Task: estimate the PBEsol result for hexagonal Laves phase ZrOs<sub>2</sub>(10-10) surface (d<sub>slab</sub> = 9.0 Å).
Answer: work function φ 4.06 eV